First-principles data

We ran DFT-HSE06 on rhombohedral Sr<sub>4</sub>BiO<sub>6</sub> (R-3c) and found that its computed minimum direct band gap is 1.15 eV.
When monoclinic LaCO (C2/m) is calculated with GW (G0W0 from r2SCAN), the computed band gap E<sub>g</sub> is 5.01 eV.
We ran r2SCAN with HSE06 band edges on Ga on N's site in Ca6GaN5 (P63/mcm) (site 6g at 0.7 0 0.25, in the growth that favours it most) (remark: further charges may be stable) and found that its defect formation energy of the +4 charge state for E<sub>F</sub> at the valence band edge is -1.88 eV.
When tetragonal Sr<sub>2</sub>YAg (P4mm) is calculated with DFT-r2SCAN, the E<sub>coh</sub> per atom is 2.72 eV atom⁻¹, the electronic density of states at the Fermi level N(E<sub>F</sub>) is 0.53 per eV per atom, the bare Sommerfeld coefficient is 5.00 mJ/(mol K²) and the ρ is 4.13 g/cm³.
When ZrSi<sub>2</sub> (010) on ScTaO<sub>4</sub> (110) is calculated with r2SCAN+rVV10, the interfacial dipole is 1.27 eV.
When orthorhombic Cr<sub>2</sub>CoRu (Immm) is calculated with r2SCAN + spin-orbit coupling, the magneto-crystalline anisotropy energy density K<sub>MCA</sub> is 1.07 MJ/m³ and the E<sub>MAE</sub> is 0.11 meV per magnetic atom.
When a Cl<sub>O</sub> center in orthorhombic Ca<sub>3</sub>Ti<sub>2</sub>O<sub>7</sub> (Cmc2<sub>1</sub>) (Wyckoff position 8b at (0.2, 0.19, 0.52), most favourable chemical potential limit for the defect) is calculated with r2SCAN with HSE06 band edges (remark: further charges may be stable), the ΔH<sub>f</sub> (E<sub>F</sub> = E<sub>VBM</sub> + E<sub>g</sub>/2) is -0.82 eV.
When a H<sub>i</sub> center in cubic Sc<sub>4</sub>C<sub>3</sub> (I-43d) is calculated with DFT-HSE06, the (-/+) CTL above the VBM is 0.43 eV and the (-/+) CTL below the CBM is 0.58 eV.